Computed values

Within r2SCAN meta-GGA, diffusion of the pair of substitutional P and a vacancy on Al sites along the Σ11 (113)[1-10] symmetric tilt grain boundary in L12 Al3Sc (remark: not checked against measurements; a lower path may exist) is found to have a migration barrier (along [1-10]) of 1.45 eV, a migration barrier (along [33-2]) of 1.58 eV, a migration barrier in the easiest direction minus the bulk's of 0.16 eV and a migration barrier in the easiest direction minus the bulk's, plus the segregation energy of -0.49 eV.
A scandium atom occupying an aluminum lattice site (ScAl) in corundum (alumina) (net magnetization 1 μB (q = +1), 0 μB (q = 0)) was studied in DD-r²SCAN, where its mass-weighted displacement ΔQ between the charge states (+1/0) equals 1.99 amu^½ Å and its largest displacement of an atom between the charge states (+1/0) equals 0.24 Å.
CH3CH2I* → CH3CHI* + H* on ethylbenzene-precovered Mo(110) (1.7 molecules/nm²) (1.75 nm² cell, PhEt: ethylbenzene) was studied in harmonic transition-state theory on r²SCAN+rVV10//rev-vdW-DF2 (remark: the same calculation in rev-vdW-DF2 missed its lab check on clean surfaces' barriers; the barrier may be far too high, as the path may not begin at the reactant's lowest pose; the layer rearranges into a higher form than its reference, and a lower one may exist; the search may have missed a lower arrangement of the layer; the path may rise further; only an estimate, as no saddle converged; further bonds break past the saddle), where its log10 of the forward rate constant in s⁻¹ (200 °C) equals -4.6, its log10 of the forward rate constant in s⁻¹ (300 °C) equals -1.5 and its log10 of the forward rate constant in s⁻¹ (400 °C) equals 0.7.
Within BEEF-vdW on rescaled rev-vdW-DF2 geometries, one Ir atom in Ru(10-10) (substitutional site, top surface layer) (remark: the same calculation in rev-vdW-DF2 missed its lab check on pure metals) is found to have a substitution energy (Ir taken from solid Ir, Ru returned to solid Ru) of -0.33 eV and a segregation energy (from the like site 4.6 Å deep, negative if this site is favored) of -0.11 eV.
Within r²SCAN+rVV10, the reaction Si-H + HBr → Si-Br + H2 of one molecule with one Si-H bond in non-crystalline SiCN hydrogenated to 21 at.% H (cell formula Si46N32C26H28) (for cleavage of one typical Si–H bond of length 1.49 Å, Si center bound to 1 H, 1 N and 2 C, departing H bound to 1 Si) (remark: not checked against measurements; the glass is a bond-switching model; this glass's gap and easiest reactions may be those of defects) is found to have an energy of the molecule beside the bond before it reacts (relative to the free gas and the empty glass) of 1.34 eV.
An iron atom occupying a boron lattice site (FeB) in zinc blende boron arsenide (ground-state configuration in each charge state) was studied in DD-r²SCAN (remark: the spin is unsure; not checked against measurements), where its isotropic principal value of the elastic dipole (positive if it expands the crystal) (charge 0) equals 14.1 eV.
a Ge dangling bond (backed by two Si and one Ge) near the interface of SiO2 on relaxed Si0.75Ge0.25(001) (1.4 Å into the Si0.75Ge0.25 from interface 1, total charge +1, reaction: Ge-H + H on an anion → bare Ge + H2) was studied in r2SCAN meta-GGA (remark: one path at one site in one model; the reactants have a lower arrangement; the same calculation in HSE06 missed its lab check), where its forward barrier equals 0.05 eV and its reaction energy (final less initial state) equals -0.28 eV.
Within HSE06 hybrid DFT, a gallium-on-arsenic antisite complexed with interstitial lithium (Ga_As–Li_i) in zinc blende gallium arsenide (ground-state configuration in each charge state) is found to have a change in formation energy at a hydrostatic volume change of -1.5% (charge 0) of 79 meV, a change in formation energy at a hydrostatic volume change of +1.5% (charge 0) of -79 meV, a change in formation energy at -2% biaxial strain in the (001) plane in the most favourable orientation (charge 0) of 64 meV, a change in formation energy at +2% biaxial strain in the (001) plane in the most favourable orientation (charge 0) of -164 meV, a change in formation energy at -1% strain under uniaxial stress along [110] in the most favourable orientation (charge 0) of -16 meV and a change in formation energy at +1% strain under uniaxial stress along [110] in the most favourable orientation (charge 0) of -51 meV.
Within optB88-vdW//rev-vdW-DF2, the reaction SiH2I2* → SiH2I* + I* on Si-terminated NiSi2(111) precovered with 8.7 Cl per nm² (1.15 nm² cell) (remark: not checked against measurements; the surface itself rearranges; the layer rearranges into a higher form than its reference, and a lower one may exist; an adsorbed state may be short-lived) is found to have a reaction energy (each species adsorbed separately) of 1.46 eV.
Within r²SCAN-D4//rev-vdW-DF2, solid Hf(C6H10NO)2(NEt2)2 (C6H10NO has SMILES CN=C(C)C=C(C)[O-]) (molecular crystal, SG C2/c, 2 f.u./primitive cell, hypothetical packing modeled on the Zr analog) (remark: the same calculation in rev-vdW-DF2 missed its lab check on differences between like compounds) is found to have a sublimation enthalpy at 298 K of 116.9 kJ/mol.
the gas-phase protolysis Ti(N(CH3)2)2Cl2 + HI → Ti(N(CH3)2)2ClI + HCl was studied in transition-state theory with Eckart tunneling on PBE0-D3(BJ)//ωB97X-D3(BJ) (remark: the same calculation in ωB97M-V missed its lab check on rates), where its log10 of the rate constant in cm³ molecule⁻¹ s⁻¹ (100 °C, high-pressure limit) equals -18.2, its log10 of the rate constant in cm³ molecule⁻¹ s⁻¹ (200 °C, high-pressure limit) equals -17.3, its log10 of the rate constant in cm³ molecule⁻¹ s⁻¹ (300 °C, high-pressure limit) equals -16.7 and its log10 of the rate constant in cm³ molecule⁻¹ s⁻¹ (400 °C, high-pressure limit) equals -16.2.
An unsupported nanowire of diameter 0.42 nm with its axis along [001], made of zirconium disilicide (ZrSi2) in Cmcm, orthorhombic (one 3-atom ZrSi2 unit per period, alternative magnetic configuration with atomic moments totaling 0.47 μB, the largest 0.45 μB) was studied in RPBE on rescaled r²SCAN geometries (remark: not checked against measurements; another spin state competes), where its ballistic conductance per cross-sectional area (300 K, current along the wire) equals 0.998 ×10¹⁵ S/m².
wurtzite GaN with Be on 4.17% of the cation sites and Si on 4.17% of the cation sites (stress-free, one quasi-random Ga44Be2Si2N48 cell) was studied in DFT-LDA (remark: not checked against measurements), where its electromechanical coupling kt² equals 1.5 %.
An O atom (bonded to 1 In and 2 Ga; 3.87 Å from the defect) at an O vacancy holding one H (charge -1; as H on metal; the missing O was bonded to 3 In and 1 Zn; nearest metals Zn at 2.1 Å, In at 2.3 Å, In at 2.5 Å, In at 2.5 Å and In at 2.8 Å) in InGaZnO4 in a low-density amorphous state at 5.53 g/cm³ was studied in LAK on r²SCAN geometries (remark: such values missed their lab check; a learned potential made the glass; it may ionize in a larger cell; metals trap two of the electrons, and in HSE06 such forms are almost never as stable as charge +1), where its quadrupole coupling C_Q of ¹⁷O equals 5.06 MHz.
An O atom (bonded to 4 Zn; 3.11 Å from the defect) at an O vacancy holding one H (charge +1; as H on metal; the missing O was bonded to 2 Ga and 2 Zn; nearest metals Ga at 1.8 Å, Ga at 2.1 Å, Zn at 2.4 Å, Zn at 2.4 Å and Zn at 3.5 Å) in amorphous gallium-zinc oxide (1:1 Ga:Zn) was studied in r2SCAN meta-GGA (remark: such values missed their lab check; a learned potential made the glass), where its quadrupole coupling C_Q of ¹⁷O equals -1.18 MHz and its field-gradient asymmetry η equals 0.35.
the gas-phase proton-transfer reaction GeH3NH2 + NH3 → GeH2(NH2)2 + H2 was studied in r²SCAN-D4//ωB97X-D3(BJ) (remark: the same calculation in ωB97M-V missed its lab check on activation energies), where its activation enthalpy at 298 K (from separated reactants, singlet path) equals 162.0 kJ/mol.
Within LC-ωPBE, a Ga dangling bond backed by two As atoms and one O atom near the Al2O3 interface with the cation-terminated (001) face of In0.5Ga0.5As (0.5 Å into the In0.5Ga0.5As from interface 1, the upper cation-terminated (001) face of In0.5Ga0.5As against Al2O3, total charge 0, reaction: among the atoms of Ga• + HCl, a step that breaks As-In, In-O, O-Al and Cl-H and forms In-O, In-Cl, Ga-H and Al-O) (remark: one path at one site in one model; a more direct path may be much lower; not checked against measurements) is found to have a reverse barrier of 1.34 eV.
The O atom (of those within 4 Å) whose 1s level changes most at an O vacancy (charge +2) in amorphous Ga2O3 was studied in r²SCAN with a full core hole (remark: such values missed their lab check; a learned potential made the glass; some sites aren't minima in HSE06; some sites include a lasting rearrangement of the glass), where its shift of the onset of the O K-edge absorption (relative to the same atom without the defect, mean over 39 sites) equals -0.01 eV, its shift of the onset of the O K-edge absorption (relative to the same atom without the defect, lowest of 39 sites) equals -2.52 eV, its shift of the onset of the O K-edge absorption (relative to the same atom without the defect, highest of 39 sites) equals 0.96 eV, its scatter (1σ) of the shift of the onset of the O K-edge absorption (over 39 sites) equals 0.61 eV, its shift of the onset of the O K-edge absorption (relative to the same atom without the defect, mean over the 34 sites where it's bonded to 3 Ga) equals 0.12 eV and its shift of the onset of the O K-edge absorption (relative to the same atom without the defect, mean over the 3 sites where it's bonded to 4 Ga) equals -0.39 eV.
Within r²SCAN+rVV10, S/Rh(111) with 4.0 S atoms nm⁻² adsorbed on the originally clean surface (0.75 nm² surface cell) (remark: r2SCAN+rVV10's magnetism here may be an artefact) is found to have a number of broken back bonds in the cell of 0.
Within r2SCAN meta-GGA, a free-standing 0.59 nm diameter [100] nanowire of Nb3Al in Pm-3n (8 atoms per repeat, as Al2Nb6) (remark: magnetic here, unlike the bulk, perhaps spuriously) is found to have a mean change in bond length on relaxing from the ideal cut of -4.8 % and a largest distance between nuclei across the wire of 4.7 Å.
a C dangling bond (backed by three Si) with added OH near the interface of Al2O3 on 4H-SiC(0001) (1.1 Å from the Al2O3/4H-SiC(000-1) C-face interface (interface 2), on the 4H-SiC side) was studied in HSE06 hybrid DFT (remark: one site in one model; the passivant also bonds to other atoms; the passivant doesn't stay bonded at the defect; the defect moves or rebonds away from this site; its depth differs with its charge), where its net spin moment (charge state +2) equals 0.00 μB.
perovskite BaZrO3 with 1 Sc for Zr and 1 Nb for Zr in 8 formula units (lowest arrangement found, stress-free, space group C2/m, pseudocubic axes a ≤ b ≤ c) was studied in DFT (PBEsol) (remark: the same calculation in PBEsol on the r2SCAN+rVV10 structure missed its lab check), where its optical permittivity along a equals 5.01, its optical permittivity along b equals 5.04 and its optical permittivity along c equals 5.04.
Within r²SCAN+rVV10//rev-vdW-DF2, adsorbed CCHCC on θ-CuAl2(101) with mixed Al/Cu termination (remark: the same calculation in rev-vdW-DF2 missed its lab check) is found to have a formation energy (against CH4(g) and H2(g)) of 7.86 eV.
An ordered alloy formed by replacing 1 out of every 16 Cu atoms with Sc in copper (Cu) in Fm-3m, cubic (Cu15Sc (neutral, Im-3m), loaded in tension along [110] with the transverse and shear stresses relaxed) was studied in r2SCAN meta-GGA, where its true tensile stress (at 1% tensile strain) equals 1.21 GPa, its true tensile stress (at 2.5% tensile strain) equals 2.60 GPa, its true tensile stress (at 3.8% tensile strain) equals 3.37 GPa, its true tensile stress (at 4.4% tensile strain) equals 3.65 GPa, its true tensile stress (at 5% tensile strain) equals 3.88 GPa and its true tensile stress (at 6.2% tensile strain) equals 4.01 GPa.